Simulation summary

4H-SiC (P63mc), W(Si), on the quasi-cubic site of Si, net spin 1 μB at charge +1 and 2 μB at charge 0 by HSE06 + one-dimensional multiphonon theory (remark: from an extrapolated curve; other routes probably dominate; such values missed their lab check badly, and real capture can be far faster) -> direct NMP hole capture cross section, 300 K, charge state 0 5.5e-24 cm², direct NMP hole capture cross section, 150 K, charge state 0 3e-24 cm², direct NMP hole capture cross section, 450 K, charge state 0 1.7e-23 cm², hole capture coefficient Cp at 300 K by direct multiphonon capture, initial charge state 0 5e-17 cm³/s, Ea of the hole-capture cross-section σp(T) around 300 K (initial charge state q = 0) 0.05 eV
O vacancy with 2 added H atoms near the amorphous Al2O3/amorphous InGa3Zn2O8 interface, 0.4 Å into the amorphous Al2O3 from interface 2 by HISS (remark: one site in one model; includes a wider rearrangement of the stack; a lower structure may be missing; the passivant doesn't stay bonded at the defect; an unsure charge correction; not checked against measurements) -> energy of reaction for passivation, atoms referenced to H2 molecules, Fermi energy at midgap of a-InGa3Zn2O8 (negative = exothermic) -3.12 eV
N on O's site in amorphous In-Ga oxide (In:Ga = 1:5), at an O site originally bonded to Ga at 1.87 Å, Ga at 1.94 Å, In at 2.16 Å, Fermi level at the conduction band minimum, against ½N2 and ½O2 by DD-PBE0 (remark: a learned potential made the glass; not checked against measurements, and a related check on crystals missed; a single hole may be bound too weakly; one site in one model) -> formation energy in charge state 0 4.53 eV
In2O3 (amorphous), O atom (bonded to 3 In; 2.55 Å from the defect) at an O vacancy holding two H (charge +2; as one H on metal and a hydroxyl; the missing O was bonded to 4 In; nearest metals In at 1.9 Å, In at 2.2 Å, In at 2.3 Å, In at 2.5 Å and In at 3.7 Å) by HSE06 on r²SCAN geometries (remark: such values missed their lab check; a learned potential made the glass) -> ¹⁷O quadrupolar coupling constant C_Q 4.89 MHz
protonolysis reaction AlCl3(g) + CH3OH(g) → Al(CH3O)Cl2(g) + HCl(g) by ωB97X-D3(BJ) -> molar reaction entropy ΔrS at T = 298 K and p = 1 bar -1.7 J/(mol K), ZPE contribution to the enthalpy of reaction -9.8 kJ/mol
polar orthorhombic (Pca21) HfO2 with Mo on 12.5% of the cation sites and compensating vacancies on 6.25% of the cation sites, stress-free, one quasi-random Hf26Mo4O64 cell, uniform polarization reversal with the polar and spacer layers swapping roles by r²SCAN+rVV10 -> VTS per cation 34.88 Å3, computed band gap (at the transition state) 2.6 eV
hydroxylated monoclinic ZrO2(-111) surface (4.5 bridging OH/nm²), Cl atom (in Cl2HHfO; bonded to Hf, and to Zr of the surface) of the adsorbed product of the step O-HfCl3* + H2O → O-HfCl2(OH)* + HCl (earlier: HfCl4 binds at O-H and loses Cl as HCl), coverage 0.75 per nm² by r²SCAN ΔSCF on r²SCAN+rVV10 geometries (remark: not checked against measurements; the product may have lower forms) -> EB(Cl 2p3/2) − EB(Cl 2p3/2, Cl bonded to Hf in HfCl4 gas) -2.59 eV, initial-state contribution to the Cl 2p3/2 core-level shift relative to Cl bonded to Hf in gas-phase HfCl4 -1.39 eV, final-state effect on the Cl 2p3/2 core-electron binding energy shift from Cl bonded to Hf in gaseous HfCl4 -1.20 eV
alpha-Al2O3, Cl(i), in the lowest form on its migration path by PBEsol (remark: a rival form or path lies close; not checked against measurements) -> lowest principal value of the force dipole tensor at defect charge q = +1, Fermi level at the top of the valence band (positive when it dilates the crystal) 20.8 eV, intermediate principal value of the elastic dipole tensor (positive = expansive) for charge state +1, Fermi level at the VBM 35.1 eV, largest principal value of the elastic dipole tensor in charge state +1 with the Fermi level at the VBM (positive for lattice expansion) 39.9 eV
Mo(CH3NCH2)(N(CH3)2) adsorbed on Si-terminated hexagonal MoSi2(10-11) by RPBE//rev-vdW-DF2 (remark: the same calculation in rev-vdW-DF2 missed its lab check) -> reaction energy to form it from solid molybdenum and gaseous CH4, NH3 and H2 4.81 eV
Ta2N (P-31m), vacancy-mediated migration of silicon, on Ta's site, paired with a vacancy of Ta by HSE06 on r²SCAN geometries (remark: not checked against measurements; a hybrid on so coarse a k-mesh is unreliable in a metal; activation energies built on it missed their lab check) -> migration barrier in all three dimensions 3.80 eV, energy of the highest solute–vacancy exchange transition state above the lowest-energy solute–vacancy pair 3.80 eV
gas-phase reaction Hf(NMe2)3(OEt) → HfH(NMe2)3 + MeCHO by CCSD(T)//PBE0-D3(BJ) (remark: not checked against measurements) -> ΔH_rxn at 298 K 236.2 kJ/mol
ionizing collision of an electron with a free C2H5I molecule producing CH2ICH2 + H⁺ + 2e, parent molecule: iodoethane by CCSD(T)//ωB97X-D3(BJ) -> 0 K thermochemical limit for the reaction 17.69 eV